Computed values

1. CaLa2Au (space group #166): MS-PBEl E_f -0.31 eV atom⁻¹
2. Ag2InScSe3S (space group #1): r2SCAN-L (remark: doubtful: it includes the strain energy of another functional's geometry) E_f -0.81 eV atom⁻¹
3. YPtP (space group #187): PET-OMAD-S (machine-learned potential) E_f -1.42 eV atom⁻¹
4. Li2CaCd2Te4 (space group #12): r2SCAN+SOC (remark: doubtful: it includes the strain energy of another functional's geometry) E_f -0.95 eV atom⁻¹
5. FeCo2PdN (space group P4/mmm): r²SCAN E_f -0.11 eV atom⁻¹
6. Sn2TeS2 (space group #12): HSE06 (remark: doubtful: it includes the strain energy of another functional's geometry) E_f -0.24 eV atom⁻¹
7. CdCu2O3 (space group Pmmn): PBEsol E_f -0.72 eV atom⁻¹
8. ordered In0.625Al0.375P (space group #160): PBEsol E_f -0.32 eV atom⁻¹
9. Sr2TlInBr5Cl (space group #1): r2SCAN+SOC E_f -1.90 eV atom⁻¹
10. ordered Zn0.5Cd0.5AlI4 (space group #1): optB88-vdW (remark: doubtful: it includes the strain energy of another functional's geometry) E_f -0.93 eV atom⁻¹
11. Sc2AsPSe8 (space group #1): LDA (remark: doubtful: it includes the strain energy of another functional's geometry) E_f -0.57 eV atom⁻¹
12. SrLuPt2Ga2 (space group P-3m1): SOGGA E_f -0.91 eV atom⁻¹